{"compound": "barium tetragermanate-type BaSi4O9", "space_group": "P321, trigonal", "method": "r²SCAN", "εs": 8.6}